r2SCAN meta-GGA predicts that Hg2CdSe3 (#22) (remark: doubtful: the k-mesh, or the interpolation on it, may be too coarse) has a D(E) averaged from about 0.2 eV below to about 0.2 eV above EF of 0.266 states/eV per atom.
HSE06 hybrid DFT predicts that V7Ni (I4/mmm) has a D(E) averaged from about 0.2 eV below to about 0.2 eV above EF of 0.594 states/eV per atom.